SevenNet-0 (machine-learned potential) run on Ga₃AlPN₃ (Pm), +1.6% uniaxial strain along [100] finished: lowest optical phonon at the zone centre (negative if imaginary) = 92.11 cm⁻¹
SevenNet-l3i5 (machine-learned potential) run on Sr₂TiO₃F₂ (P4/nmm) finished: lowest optical phonon at the zone centre (negative if imaginary) = 44.41 cm⁻¹
hybrid DFT (HSE06) run on Ta₄N₃ (I4/mmm), +1.6% uniaxial strain along [001] finished: lowest optical phonon at the zone centre (negative if imaginary) = 60.24 cm⁻¹
HISS run on AuLiCu₂ (P4/mmm) finished: lowest optical phonon at the zone centre (negative if imaginary) = 125.6 cm⁻¹
DFT (r2SCAN) run on Ti₂W₂Ru (I4/mmm) finished: lowest optical phonon at the zone centre (negative if imaginary) = 105.7 cm⁻¹
DFT (PBEsol) run on BaGeP (P-6m2) finished: lowest optical phonon at the zone centre (negative if imaginary) = 103.5 cm⁻¹
PET-OMat-S (machine-learned potential) run on SrLaPt₂Zn₂ (P3̄m1) finished: lowest optical phonon at the zone centre (negative if imaginary) = 54.58 cm⁻¹
DFT (PBEsol) run on SnGeSi6 (Pmm2), +3% shear strain between [010] and [001] finished: lowest optical phonon at the zone centre (negative if imaginary) = 68.16 cm⁻¹
SOGGA run on caesium nitrate (Pmmn), +2% biaxial strain in the (100) plane, other dimensions held finished: lowest optical phonon at the zone centre (negative if imaginary) = 40.12 cm⁻¹, mean electronic relative permittivity = 2.486, long-wavelength refractive index (mean over directions) = 1.577 [experimental value: unstrained CsNO3 (hexagonal, P31): refractive index 1.55]
PET-MAD-S 1.6 (machine-learned potential) run on ScAl₄N₅ (I4/m) finished: lowest optical phonon at the zone centre (negative if imaginary) = 300.7 cm⁻¹
DFT (PBEsol) run on PtSi₂ (Fm3̄m) finished: lowest optical phonon at the zone centre (negative if imaginary) = 254.6 cm⁻¹
DFT (PBEsol) run on Hf₂TaNbGe₂ (Immm), +4.5% shear strain between [001] and [010] finished: lowest optical phonon at the zone centre (negative if imaginary) = 88.89 cm⁻¹